Calculated properties

When Bi/Cu(111) (single adatom) is calculated with transition-state theory on PBEsol with r2SCAN+rVV10's prefactor (remark: the same calculation in r2SCAN+rVV10 missed its lab check on barriers; only a scale, as the barrier is under 3 kT), the per-path rate constant for hopping in the lowest-barrier direction at 25 °C is 2.8e+11 s⁻¹, the per-path rate constant for hopping in the lowest-barrier direction at 100 °C is 3.6e+11 s⁻¹, the per-path rate constant for hopping in the lowest-barrier direction at 250 °C is 4.8e+11 s⁻¹ and the per-path rate constant for hopping in the lowest-barrier direction at 400 °C is 5.7e+11 s⁻¹.